* low-density non-crystalline InGaZnO4 (mass density 4.75 g/cm³), Ga atom (neighbours O at 1.81, 1.85 and 1.87 Å; H at 1.60 Å; nearest metal Zn at 2.84 Å; 1.6 Å from the defect) at an O vacancy holding one H (charge -1; as H on metal; the missing O was bonded to 2 In and 1 Ga; nearest metals Ga at 1.8 Å, In at 2.2 Å, Zn at 2.7 Å, Ga at 3.0 Å and In at 3.2 Å): LAK ΔSCF on r2SCAN geometries (remark: not checked against measurements; a learned potential made the glass; it may ionize in a larger cell; metals trap two of the electrons, and in HSE06 such forms are almost never as stable as charge +1; without the cell's charged background, about 0.2 eV higher per unit of positive charge) Ga 2p core-level shift (CLS) from the mean Ga binding energy in the pristine film 0.03 eV
* Ga2O3 in the amorphous state, Ga atom (with a share of the trapped electrons; neighbours O at 1.84, 1.94 and 1.95 Å; nearest metal Ga at 2.49 Å; 1.6 Å from the defect) at an O vacancy (charge 0; the missing O was bonded to 3 Ga; nearest metals Ga at 1.6 Å, Ga at 1.6 Å, Ga at 1.9 Å, Ga at 3.4 Å and Ga at 3.5 Å): LAK ΔSCF on r2SCAN geometries (remark: not checked against measurements; a learned potential made the glass) Ga 2p core-level shift (CLS) from the mean Ga binding energy in the pristine film 0.12 eV
* SiO2 on the polar planes of GaN, Ga atom (bonded to 3 N at 1.97 to 2.12 Å and 1 Ga at 2.63 Å; 1.8 Å from the defect's centre; 6.2 Å into the GaN from the interface at the Ga face (0001) of GaN) at an N vacancy (charge -1; 5.9 Å into the GaN from the interface at the N face (000-1) of GaN) in a stack: HSE06 ΔSCF (remark: atoms' shifts narrowly missed their lab check; one small model of the interface) shift in the gallium 2p core-electron binding energy from its mean inside the pristine GaN -0.75 eV
* amorphous In-Ga-O with In:Ga = 3:1, Ga atom (with a share of the trapped electrons; neighbours O at 1.88, 1.92 and 1.96 Å; nearest metal In at 2.78 Å; 1.61 Å from the defect) at an O vacancy (charge 0; the missing O was bonded to 2 In and 1 Ga; nearest metals Ga at 1.6 Å, In at 2.0 Å, In at 2.6 Å, In at 2.9 Å and In at 3.7 Å): LAK ΔSCF on r2SCAN geometries (remark: not checked against measurements; a learned potential made the glass) Ga 2p core-level shift (CLS) from the mean Ga binding energy in the pristine film -0.54 eV
* amorphous mixed oxide of indium, gallium and zinc in the atomic proportions 1:3:2, Ga atom (with a share of the trapped electrons; neighbours O at 1.88, 1.91 and 1.91 Å; nearest metal In at 2.60 Å; 4.47 Å from the defect) at interstitial H (charge -1; as a hydroxyl; nearest metals Zn at 2.4 Å, In at 2.7 Å, Ga at 2.7 Å, Zn at 2.7 Å and In at 2.8 Å): r2SCAN ΔSCF (remark: not checked against measurements; a learned potential made the glass; metals trap two of the electrons, and in HSE06 such forms are almost never as stable as charge +1; includes a lasting rearrangement of the glass; without the cell's charged background, about 0.2 eV higher per unit of positive charge) Ga 2p core-level shift (CLS) from the mean Ga binding energy in the pristine film -0.73 eV
* amorphous mixed oxide of indium, gallium and zinc in the atomic proportions 3:1:2, Ga atom (with a share of the trapped electrons; neighbours O at 1.85, 1.88 and 1.90 Å; nearest metal In at 2.55 Å; 1.7 Å from the defect) at an O vacancy (charge 0; the missing O was bonded to 1 In, 1 Ga and 2 Zn; nearest metals Ga at 1.7 Å, In at 1.9 Å, Zn at 2.4 Å, Zn at 2.9 Å and Zn at 2.9 Å): r2SCAN ΔSCF (remark: not checked against measurements; a learned potential made the glass; includes a lasting rearrangement of the glass) Ga 2p core-level shift (CLS) from the mean Ga binding energy in the pristine film -0.16 eV